DFT results

crystal & case & functional & remark & standard deviation over sites beside voids of the formation energy (charge 0, as two hydroxyls) [eV] & standard deviation over sites beside voids of the formation energy (charge 0, as a whole molecule) [eV] \\
\hline
water molecule added to amorphous gallium–zinc oxide (Ga:Zn = 1:2), either intact or as two hydroxyl groups & Fermi level at E$_{C}$, referenced to water vapour & DD-PBE0 & a learned potential made the glass; not checked against measurements, and a related check on crystals missed; without dispersion & 0.38 & 0.28 \\